Calculated properties

According to DFT (LDA), MgPb3SnS5 (R3m) has a heat of formation of -0.74 eV atom⁻¹.